Simulation summary

compound	space group	theory	remark	result
Mn5B2As	I4/mcm	r²SCAN	-	Mn 3d PDOS per atom integrated over occupied states 5.8; occupied Mn 3d band centre relative to EF -2.40 eV; B 2p PDOS per atom integrated over occupied states 2.8; occupied B 2p band centre relative to EF -4.50 eV; As 4s PDOS per atom integrated over occupied states 1.5; occupied As 4s band centre relative to EF -12.98 eV
TiW5Cr6	Immm	r²SCAN	-	calculated energy gap 0.0 eV
Fe₂Rh	P3̄m1	r²SCAN	-	site-resolved magnetic moment (Rh) 1.01 μ_B
Sr4N2F5	Immm	r²SCAN	-	volume 17 Å³/atom
LaGeO₃Cl	C2/m	r²SCAN	-	b-axis hole effective mass 2.2 mₑ; a-axis hole effective mass 2.5 mₑ
FrPH	P1	r²SCAN+rVV10	-	average Bader charge of Fr 0.78 e; average Bader charge of P -0.20 e; average Bader charge of H -0.58 e
Ti₃NbMn₂	P4/mmm	r²SCAN	-	volume 15 Å³/atom
ordered LiMg₀.₅Hg₂Cd₀.₅	R3̄m	r²SCAN	-	formation enthalpy -0.3 eV per atom
barium hexafluoropalladate (BaPdF₆)	R3̄	r²SCAN	-	n-type DOS effective mass 8.2 mₑ; 300 K effective density of conduction-band states NC 5.9e+20 per cm³; gap to the next-higher conduction band 0.14 eV; effective mass (holes) 5.0 mₑ; mdh* 12 mₑ; 300 K effective density of valence-band states NV 1.1e+21 per cm³
RhAu₂Zn₄	I4/mmm	r²SCAN	-	bandwidth of hyperbolic dispersion 0.00 eV; mean imaginary part of the interband dielectric function from 800 to 2500 nm 30
Y₆RuCl₁₀	P1̄	r²SCAN+rVV10	-	electron effective mass at 7° from [110] 4.0 mₑ; electron effective mass at 27° from [101] 7.4 mₑ; electron effective mass at 19° from [011] 22 mₑ
Rh₂B	Pnnm	r²SCAN	metallic, and in good metals electrons carry most of the heat	K/G 3.71; longitudinal speed of sound 5.86 km s⁻¹; transverse wave speed cT 2.61 km s⁻¹; average sound velocity 2.94 km s⁻¹; TD 383 K; minimal lattice thermal conductivity (k_min) 1.2 W/m-K
Ag₆SeS₂	C2/m	r²SCAN shifted to the HSE06 gap	-	calculated offset of the absorption onset above the band gap 0.37 eV; photon energy hν at the 10 per micron onset of direct absorption 1.79 eV; linear absorption coefficient (direct transitions, 589 nm) 17 per μm; ideal solar cell efficiency for a 0.5 μm thick absorber with direct absorption only 17.3 %
Fe₂Sb	I4/mmm	r²SCAN	-	formation enthalpy 0.0 eV per atom
K₂BeSnSe₄	I4̄	r²SCAN+rVV10	-	electron effective mass 0.48 mₑ
VRh₆Pt₅	Cmmm	r²SCAN	-	abs. cross section per particle volume (small sphere in water, 400–700 nm) 7.2 μm²/μm³; abs. cross section per particle volume (small sphere in water, 700–1350 nm) 1.8 μm²/μm³
BaPdGa₃	Cmcm	r²SCAN	-	imaginary dielectric function ε2 (interband only) at 3 eV 9.8; imaginary dielectric function ε2 (interband only) at 5 eV 6.7
ScHf₂Ni₄Ge₂Si₂	Immm	r²SCAN	-	EFG tensor eigenvalue Vzz for Sc -0.18 ×10²¹ V/m²; asymmetry parameter η of the Sc EFG tensor 0.33; absolute value of eQV_zz/h at the scandium nucleus 0.977 MHz; max. NQR freq. (Sc) 0.207 MHz; EFG tensor eigenvalue Vzz for Hf -11.9 ×10²¹ V/m²; asymmetry parameter η of the Hf EFG tensor 0.66
Sc₄Ir₂Ga	R3̄m	r²SCAN	-	C11 168 GPa; C12 108 GPa; C13 88.5 GPa; C33 175 GPa; C44 51.1 GPa; C14 4.8 GPa
Ta₆W₅Cr	Immm	r²SCAN	-	⟨V_Bader⟩(Ta) 15.0 Å3; ⟨V_Bader⟩(W) 19.2 Å3; ⟨V_Bader⟩(Cr) 13.4 Å3
ErReB₄	Pbam	r²SCAN	-	imaginary dielectric function ε2 (interband only) at 0.5 eV 55; imaginary dielectric function ε2 (interband only) at 0.75 eV 20; imaginary dielectric function ε2 (interband only) at 1 eV 11; imaginary dielectric function ε2 (interband only) at 1.25 eV 16; imaginary dielectric function ε2 (interband only) at 1.5 eV 17; imaginary dielectric function ε2 (interband only) at 2 eV 15
FeCo7	Fm-3m	r²SCAN	-	formation enthalpy 0.0 eV per atom
RuAsP	Pmn2₁	r²SCAN	-	C11 295 GPa; C12 119 GPa; C13 42.3 GPa; C22 362 GPa; C23 109 GPa; C33 445 GPa
K₂AcNpSe₄	P2/m	r²SCAN+rVV10	-	minimum neptunium–selenium bond distance d_min 2.98 angstrom; minimum actinium–selenium bond distance d_min 3.09 angstrom; minimum potassium–selenium bond distance d_min 3.29 angstrom